Calculated properties

Within PBE0-D3(BJ)//ωB97X-D3(BJ), the reaction TaO₂Cl(g) + e⁻ → TaO₂⁺(g) + Cl(g) + 2e⁻ (remark: not checked against measurements) is found to have a thermodynamic threshold energy at 0 K of 13.23 eV.
the gas-phase electron-impact dissociative ionization CHI₂ + e⁻ → I⁺ + CHI + 2e⁻ was studied in CCSD(T)//ωB97X-D3(BJ) (remark: not checked against measurements; a ground state's spin is unsure; spin-contaminated), where its thermodynamic threshold energy at 0 K equals 12.68 eV.
loss of neutral AsH₃ on electron ionization of gas-phase In(AsH₃) to leave In⁺ and 2 free electrons was studied in B2GP-PLYP-D3(BJ)//ωB97X-D3(BJ) (remark: not checked against measurements), where its thermodynamic threshold energy at 0 K equals 5.85 eV.
Within r2SCAN-D4//ωB97X-D3(BJ), the gas-phase dissociative ionization e⁻ + GeH(NMe2) → GeH⁺ + NMe2 + 2 e⁻ (remark: not checked against measurements) is found to have a thermodynamic threshold energy at 0 K of 11.18 eV.
Within PBE0-D3(BJ)//ωB97X-D3(BJ), the gas-phase dissociative ionization e⁻ + GeMe3Et → GeMe3⁺ + C2H5 + 2 e⁻ (remark: not checked against measurements) is found to have a thermodynamic threshold energy at 0 K of 9.42 eV.
Within B2GP-PLYP-D3(BJ)//ωB97X-D3(BJ), the gas-phase dissociative ionization e⁻ + TiCpBr → TiBr + Cp⁺ + 2 e⁻ (remark: not checked against measurements) is found to have a thermodynamic threshold energy at 0 K of 12.92 eV.
the gas-phase dissociative ionization e⁻ + SbS → Sb⁺ + S + 2 e⁻ was studied in r2SCAN-D4//ωB97X-D3(BJ) (remark: not checked against measurements; an atom's spin-orbit lowering may be too small), where its thermodynamic threshold energy at 0 K equals 12.59 eV.
Within r2SCAN-D4//ωB97X-D3(BJ), the gas-phase dissociative electron attachment e⁻ + Si(NEtMe)(OMe)3 → Si(NEtMe)(OMe)2 + OCH3⁻ (remark: not checked against measurements) is found to have a thermodynamic threshold energy at 0 K of 3.50 eV.
electron-impact dissociative attachment of LaCl₃(OH₂) gas forming LaCl₂(OH₂) and Cl⁻ was studied in B2GP-PLYP-D3(BJ)//ωB97X-D3(BJ) (remark: not checked against measurements), where its thermodynamic threshold energy at 0 K equals 2.02 eV.
Within PBE0-D3(BJ)//ωB97X-D3(BJ), the gas-phase dissociative ionization e⁻ + CuCp(NH3) → CuCp + NH3⁺ + 2 e⁻ (remark: not checked against measurements) is found to have a thermodynamic threshold energy at 0 K of 11.48 eV.
Within CCSD(T)//ωB97X-D3(BJ), dissociative electron ionisation of an isolated CHF=CF molecule into C₂F₂⁺, atomic hydrogen and 2 outgoing electrons (parent molecule: 1,2-difluorovinyl radical) (remark: not checked against measurements) is found to have a thermodynamic threshold energy at 0 K of 13.82 eV.
the gas-phase ion-pair formation e⁻ + MoCl2(NCMe) → MoCl(NCMe)⁺ + Cl⁻ + e⁻ (NCMe: acetonitrile) was studied in r2SCAN-D4//ωB97X-D3(BJ) (remark: not checked against measurements), where its thermodynamic threshold energy at 0 K equals 7.66 eV.
the gas-phase dissociative ionization e⁻ + C2F → CF + C⁺ + 2 e⁻ (parent molecule: fluoroethynyl radical) was studied in CCSD(T)//ωB97X-D3(BJ) (remark: not checked against measurements), where its thermodynamic threshold energy at 0 K equals 16.31 eV.
the gas-phase dissociative electron attachment e⁻ + S(OH)(OEt) → S(OH) + OEt⁻ was studied in ωB97M-V//ωB97X-D3(BJ) (remark: not checked against measurements), where its thermodynamic threshold energy at 0 K equals 1.18 eV.
Within r2SCAN-D4//ωB97X-D3(BJ), the gas-phase dissociative ionization e⁻ + TiCp(OH) → TiCp + OH⁺ + 2 e⁻ (remark: not checked against measurements; a ground state's spin is unsure) is found to have a thermodynamic threshold energy at 0 K of 18.45 eV.
Within ωB97M-V//ωB97X-D3(BJ), the gas-phase dissociative ionization e⁻ + Si2HCl5 → Si(SiCl3)Cl2⁺ + H + 2 e⁻ (parent molecule: pentachlorodisilane) (remark: not checked against measurements) is found to have a thermodynamic threshold energy at 0 K of 11.19 eV.
Within ωB97M-V//ωB97X-D3(BJ), the gas-phase dissociative electron attachment e⁻ + SnMe → Sn + CH3⁻ (remark: not checked against measurements; an atom's spin-orbit lowering may be too small) is found to have a thermodynamic threshold energy at 0 K of 2.21 eV.
Within PBE0-D3(BJ)//ωB97X-D3(BJ), the electron-induced cleavage of a free RuF₂(CO) molecule into neutral RuF₂, the CO⁺ fragment ion and 2 outgoing electrons (remark: not checked against measurements) is found to have a thermodynamic threshold energy at 0 K of 15.19 eV.
Within PBE0-D3(BJ)//ωB97X-D3(BJ), electron-impact dissociative attachment of SnF₂Cl gas forming SnFCl and F⁻ (remark: not checked against measurements) is found to have a thermodynamic threshold energy at 0 K of -0.50 eV.
Within CCSD(T)//ωB97X-D3(BJ), the gas-phase dissociative ionization e⁻ + AlMe(OMe)2 → AlMe(OMe)⁺ + OCH3 + 2 e⁻ (remark: not checked against measurements) is found to have a thermodynamic threshold energy at 0 K of 11.39 eV.
the gas-phase ion-pair formation e⁻ + OEt → MeCHO⁺ + H⁻ + e⁻ (parent molecule: ethoxyl radical) was studied in B2GP-PLYP-D3(BJ)//ωB97X-D3(BJ) (remark: not checked against measurements; a structure keeps a stray imaginary mode), where its thermodynamic threshold energy at 0 K equals 10.28 eV.
Within r2SCAN-D4//ωB97X-D3(BJ), the gas-phase dissociative ionization e⁻ + SbMe3 → SbMe2 + CH3⁺ + 2 e⁻ (remark: not checked against measurements) is found to have a thermodynamic threshold energy at 0 K of 12.44 eV.
Within r2SCAN-D4//ωB97X-D3(BJ), the gas-phase dissociative ionization e⁻ + AsH2Br → AsH2⁺ + Br + 2 e⁻ (remark: not checked against measurements) is found to have a thermodynamic threshold energy at 0 K of 12.29 eV.
the electron-induced cleavage of a free CoCl(CO) molecule into neutral CoCl, the CO⁺ fragment ion and 2 outgoing electrons was studied in CCSD(T)//ωB97X-D3(BJ) (remark: not checked against measurements; spin-contaminated), where its thermodynamic threshold energy at 0 K equals 16.02 eV.